Computed values

ωB97M-V gives the gas-phase reaction Ir(acac)(chd) + H2 → IrH(chd) + Hacac (acac: acetylacetonato, chd: 1,3-cyclohexadiene) a magnitude of the imaginary vibrational frequency at the first-order saddle point of 1220 cm^-1, a R(H-H) at the transition state, bond breaking of 1.120 Å, a d_TS(Ir-O), breaking bond of 2.452 Å, a d(O-H) of the forming bond in the transition state of 1.212 Å and a d(Ir-H) of the forming bond in the transition state of 1.716 Å.

PBE0-D3(BJ) predicts that the gas-phase reaction PCl3 + HF → PFCl2 + HCl has a magnitude of the imaginary vibrational frequency at the first-order saddle point of 223 cm^-1, a d_TS(F-H), breaking bond of 0.984 Å, a d_TS(P-Cl), breaking bond of 2.452 Å, a d(Cl-H) of the forming bond in the transition state of 1.810 Å and a d(P-F) of the forming bond in the transition state of 2.200 Å.

PBE0-D3(BJ) gives the gas-phase reaction Zr(NMe2)3(NEt2) → Zr(NHEt)(NMe2)3 + C2H4 a magnitude of the imaginary vibrational frequency at the first-order saddle point of 975 cm^-1, a d_TS(C-H), breaking bond of 1.696 Å, a d_TS(N-C), breaking bond of 1.536 Å and a d(N-H) of the forming bond in the transition state of 1.153 Å.

PBE0-D3(BJ) gives the gas-phase reaction PH2(NEt2) → PH3 + EtN=CHMe a magnitude of the imaginary vibrational frequency at the first-order saddle point of 904 cm^-1, a d_TS(C-H), breaking bond of 2.145 Å, a d_TS(P-N), breaking bond of 1.610 Å and a d(P-H) of the forming bond in the transition state of 1.429 Å.

PBE0-D3(BJ) predicts that the gas-phase reaction IrO2 → Ir + O2 has an abs(ν_imag) at the TS of 773 cm^-1, a shortest Ir-O distance in the transition state (breaking bond) of 1.753 Å, a longest Ir-O distance in the transition state (breaking bond) of 1.946 Å and an O···O distance in the TS, forming bond of 1.76 Å.

PBE0-D3(BJ) gives the gas-phase reaction Rh(acac)3 + HF → RhF(acac)2 + Hacac (acac: acetylacetonato) a magnitude of the imaginary vibrational frequency at the first-order saddle point of 162 cm^-1, a d_TS(F-H), breaking bond of 0.983 Å, a d_TS(Rh-O), breaking bond of 2.781 Å, a d(O-H) of the forming bond in the transition state of 1.398 Å and a d(Rh-F) of the forming bond in the transition state of 2.516 Å.

PBE0-D3(BJ) gives the gas-phase reaction AsF3 + NH3 → AsF2(NH2) + HF a magnitude of the imaginary vibrational frequency at the first-order saddle point of 649 cm^-1, a d_TS(N-H), breaking bond of 1.182 Å, a d_TS(As-F), breaking bond of 2.246 Å, a d(F-H) of the forming bond in the transition state of 1.245 Å and a d(As-N) of the forming bond in the transition state of 1.947 Å.

PBE0-D3(BJ) predicts that the gas-phase reaction Hf(NMe2)4 + NH3 → Hf(NH2)(NMe2)3 + HNMe2 has a magnitude of the imaginary vibrational frequency at the first-order saddle point of 1221 cm^-1, a d_TS(N-H), breaking bond of 1.278 Å, a d_TS(Hf-N), breaking bond of 2.270 Å, a d(N-H) of the forming bond in the transition state of 1.311 Å and a d(Hf-N) of the forming bond in the transition state of 2.307 Å.

PBE0-D3(BJ) gives the gas-phase reaction Al(C2H5)2Cp → AlH(C2H5)Cp + C2H4 an abs(ν_imag) at the TS of 599 cm^-1, a d_TS(C-H), breaking bond of 1.752 Å, a d_TS(Al-C), breaking bond of 2.18 Å and an Al–H distance in the transition state, forming bond of 1.675 Å.

PBE0-D3(BJ) gives the gas-phase reaction Mg(OEt)2 → MgH(OEt) + MeCHO a magnitude of the imaginary vibrational frequency at the first-order saddle point of 202 cm^-1, a d_TS(C-H), breaking bond of 2.210 Å, a d_TS(Mg-O), breaking bond of 2.050 Å and a d(Mg-H) of the forming bond in the transition state of 1.766 Å.

PBE0-D3(BJ) predicts that the gas-phase reaction PH2(OEt) → PH2(OH) + C2H4 has a magnitude of the imaginary vibrational frequency at the first-order saddle point of 1527 cm^-1, a d_TS(C-H), breaking bond of 1.312 Å, a d_TS(O-C), breaking bond of 2.048 Å and a d(O-H) of the forming bond in the transition state of 1.334 Å.

PBE0-D3(BJ) gives the gas-phase reaction Mo(OiPr)6 + H2O → Mo(OH)(OiPr)5 + iPrOH a magnitude of the imaginary vibrational frequency at the first-order saddle point of 534 cm^-1, a d_TS(O-H), breaking bond of 1.144 Å, a d_TS(Mo-O), breaking bond of 2.209 Å, a d(O-H) of the forming bond in the transition state of 1.239 Å and a d(Mo-O) of the forming bond in the transition state of 2.228 Å.

PBE0-D3(BJ) gives the gas-phase reaction Al(acac)I2 → Al(CH3)I2 + CH3C(O)CHCO (acac: acetylacetonate) (remark: a bond opens before this saddle, over an unknown barrier) an abs(ν_imag) at the TS of 321 cm^-1, a stretched C–C distance of the dissociating bond in the transition state of 2.162 Å, a d_TS(Al-O), breaking bond of 1.803 Å and an Al–C distance in the transition state, forming bond of 2.051 Å.

PBE0-D3(BJ) predicts that the gas-phase reaction V(OEt)4 → V(OH)(OEt)3 + C2H4 has a magnitude of the imaginary vibrational frequency at the first-order saddle point of 1797 cm^-1, a d_TS(C-H), breaking bond of 1.324 Å, a d_TS(O-C), breaking bond of 2.016 Å and a d(O-H) of the forming bond in the transition state of 1.342 Å.

PBE0-D3(BJ) gives the gas-phase reaction ZnH(NEtMe) → ZnH(NHMe) + C2H4 a magnitude of the imaginary vibrational frequency at the first-order saddle point of 1048 cm^-1, a d_TS(C-H), breaking bond of 1.702 Å, a d_TS(N-C), breaking bond of 1.551 Å and a d(N-H) of the forming bond in the transition state of 1.150 Å.

PBE0-D3(BJ) gives the gas-phase reaction Al(N(CH3)2)2(iPr-amd) → Al(CH3CH(CH2)NC(CH3)NCH(CH3)CH3)(N(CH3)2) + HN(CH3)2 (iPr-amd: N,N'-diisopropylacetamidinate) an abs(ν_imag) at the TS of 849 cm^-1, a d_TS(C-H), breaking bond of 1.66 Å, a d_TS(Al-N), breaking bond of 1.961 Å and a N–H distance in the transition state, forming bond of 1.173 Å.